Simulation summary

[r2SCAN meta-GGA] Zr3Ti2Si3 in P63/mcm: calculated band gap = 0.00 eV
[r2SCAN+rVV10] Y4N2Te3 in Pnna: electron effective mass = 1.30 m_e
[r2SCAN meta-GGA] Al3Ni2Y2 in No. 12: nearest neighbours (Ni–Al) = 2.44 Å, nearest neighbours (Y–Ni) = 2.84 Å
[r2SCAN meta-GGA] LiInCr4S8 in F-43m: other spins edge below the valence band top = 0.28 eV, other spins edge above the conduction band bottom = 0.39 eV